First-principles data

Compound  Symmetry  Theory  Result
intermetallic CaLa2Co2  Cmmm, orthorhombic  DFT (r2SCAN)  calculated energy gap 0.00 eV
intermetallic Ta4FeGa  P4/mcc, tetragonal  DFT (r2SCAN)  avg. Bader charge (Ta) 0.61 e; avg. Bader charge (Fe) -1.30 e; avg. Bader charge (Ga) -1.13 e